Within r2SCAN+rVV10, Na2NH5 (space group #8) is found to have a N–H nearest-neighbor distance of 1.02 Å, a shortest H–H distance of 1.88 Å and a Na–H nearest-neighbor distance of 2.23 Å.
ordered LaNi2Sb1.5As0.5 (space group #115) was studied in DFT (r2SCAN), where its Ni–As nearest-neighbor distance equals 2.48 Å, its Ni–Sb nearest-neighbor distance equals 2.48 Å and its La–Ni nearest-neighbor distance equals 3.31 Å.